DFT results

At the PBE0-D3(BJ) level, gaseous Fe(dmae)2 (dmae: 2-dimethylaminoethoxo) (remark: a ground state's spin is unsure) shows an E(triplet) − E(quintet) of 34.4 kJ/mol and an energy of the broken-symmetry singlet relative to the quintet of 82.2 kJ/mol.
According to ωB97M-V//PBE0-D3(BJ), gaseous Fe(thd)2 (thd: 2,2,6,6-tetramethyl-3,5-heptanedionato) has an E(triplet) − E(quintet) of 51.7 kJ/mol.
At the r2SCAN-D4//PBE0-D3(BJ) level, gaseous Fe(tfac)2 (tfac: trifluoroacetylacetonato) shows an E(triplet) − E(quintet) of 44.4 kJ/mol.
According to ωB97M-V//PBE0-D3(BJ), gaseous ReBr3 has an E(triplet) − E(quintet) of 33.8 kJ/mol and an energy of the broken-symmetry singlet relative to the quintet of 66.7 kJ/mol.
At the r2SCAN-D4//PBE0-D3(BJ) level, gaseous Fe(mmp)2 (mmp: 1-methoxy-2-methyl-2-propoxo) shows an E(triplet) − E(quintet) of 33.0 kJ/mol.
According to PBE0-D3(BJ), gaseous ReCl3 (remark: a ground state's spin is unsure) has an E(triplet) − E(quintet) of 26.6 kJ/mol and an energy of the broken-symmetry singlet relative to the quintet of 57.4 kJ/mol.
According to ωB97M(2)//PBE0-D3(BJ), gaseous Fe(triaz)2 (triaz: 1,3-diisopropyltriazenido) has an E(triplet) − E(quintet) of 6.8 kJ/mol.
At the PBE0-D3(BJ) level, gaseous WBr2 (remark: a ground state's spin is unsure) shows an E(triplet) − E(quintet) of 57.5 kJ/mol and an energy of the broken-symmetry singlet relative to the quintet of 81.1 kJ/mol.